Simulation summary

HISS run on Si dangling bond (backed by two Si and one Ge) with added SH near the interface of SiO2 on Si0.5Ge0.5(001) strained to Si, 0.8 Å deep in Si0.5Ge0.5, measured from interface 2 (remark: one site in one model; the site was built around H, so may be tight; a lower structure may be missing; its depth differs with its charge; not checked against measurements) finished: passivation reaction energy (negative if exothermic) exchanging atoms with orthorhombic S8 and H2 molecules (Fermi level at mid-gap of Si0.5Ge0.5) = -1.18 eV, passivation energy E_pass (H2S in, 1/2 H2 out, negative = exothermic) at midgap Fermi level of Si0.5Ge0.5 = -0.68 eV